When H_i near the a-Al₂O₃/a-InGaZn₄O₇ interface (2.1 Å into the amorphous InGaZn4O7 from interface 2, bonded to 1 O at charge +1, bonded to 1 O at charge -1, Fermi level at the VBM of amorphous InGaZn4O7, against H2 molecules) is calculated with HISS (remark: one site in one model; includes a wider rearrangement of the stack; the H stays a proton, with its electrons on the stack's own atoms; not converged with the cell's size; its depth differs with its charge; not checked against measurements), the defect formation energy E_f for q = -1 is 4.16 eV.
When NHN on Pt(111) is calculated with r2SCAN+rVV10//rev-vdW-DF2 (remark: the same calculation in rev-vdW-DF2 missed its lab check), the ΔE_form (ref. NH₃(g) and H₂(g)) is 1.98 eV.
When SiH₃SiHSiH₃ on the mixed cobalt/silicon-terminated CoSi₂ (110) surface is calculated with RPBE//rev-vdW-DF2 (remark: the same calculation in rev-vdW-DF2 missed its lab check; an adsorbate has partly split; some starts fell apart, so it may be short-lived), the ΔE_form (ref. SiH₄(g) and H₂(g)) is -1.00 eV.
When adsorbed B atom on W(110) is calculated with r2SCAN+rVV10//rev-vdW-DF2 (remark: the same calculation in rev-vdW-DF2 missed its lab check), the ΔE_form (ref. BH₃(g) and H₂(g)) is -1.39 eV.
When PF2 adsorbed on Si-terminated Mo5Si3(110) is calculated with optB88-vdW//rev-vdW-DF2 (remark: the same calculation in rev-vdW-DF2 missed its lab check), the energy of formation from HF(g), PH₃(g) and H₂(g) is -2.60 eV.
We ran RPBE//rev-vdW-DF2 on adsorbed W(OH) on Si-terminated tetragonal WSi₂(112) (remark: the same calculation in rev-vdW-DF2 missed its lab check) and found that its ΔE_f (vs. W(s), H₂O(g), H₂(g)) is -0.48 eV.
We ran optB88-vdW//rev-vdW-DF2 on CH₃C(CH)CH₃ on Ru(0001) (remark: the same calculation in rev-vdW-DF2 missed its lab check) and found that its ΔE_form (ref. CH₄(g) and H₂(g)) is 2.17 eV.
When Ir(CH₃NC(CH₃)NCH₂)(CO)₂/IrAl(110) (Al/Ir-terminated) is calculated with optB88-vdW//rev-vdW-DF2 (remark: the same calculation in rev-vdW-DF2 missed its lab check), the ΔE_form, energy zero set by solid Ir and CH₄, NH₃, H₂O and H₂ gases is 6.31 eV.
When O interstitial in amorphous In-Ga-O (In:Ga = 1:1) (at a site where it rests at charge 0 as a peroxide ion, with O bonded to In at 2.24 Å, In at 2.39 Å, In at 2.63 Å, and O bonded to In at 2.13 Å, In at 2.17 Å, Ga at 2.34 Å, Fermi level at the conduction band minimum, against ½O2) is calculated with HSE06 (relaxed in HSE06) (remark: a learned potential made the glass; not checked against measurements, and a related check on crystals missed; one site in one model; a lower form of another sort isn't counted), the E^f (q = -1) is 0.39 eV.
When interstitial F in amorphous InGaZnO4 of low density (4.75 g/cm³) (at a site where it rests at charge -1 as a fluoride ion, with F bonded to Ga at 2.05 Å, In at 2.24 Å, In at 2.31 Å, Fermi level at the conduction band minimum, against ½F2) is calculated with HSE (remark: a learned potential made the glass; not checked against measurements; one site in one model), the E^f (q = -1) is -3.27 eV.
When one extra H2O molecule (intact or dissociated into two OH groups) in amorphous In-Ga-Zn-O (In:Ga:Zn = 3:1:1) (at a site beside a void where it rests at charge 0 as two hydroxyls, with O bonded to Zn at 2.04 Å, Zn at 2.08 Å, Zn at 2.12 Å, and O bonded to Ga at 2.10 Å, In at 2.12 Å, Zn at 2.12 Å, Fermi level at the conduction band minimum, against water vapour) is calculated with HSE06 (relaxed in HSE06) (remark: a learned potential made the glass; not checked against measurements, and a related check on crystals missed; without dispersion; one site in one model), the E^f (q = 0) is -0.79 eV.
We ran rev-vdW-DF2 on CH₃NH adsorbed on the Si-terminated NiSi₂(111) surface (remark: this method missed its lab check) and found that its energy of formation from CH₄(g), NH₃(g) and H₂(g) is 0.06 eV.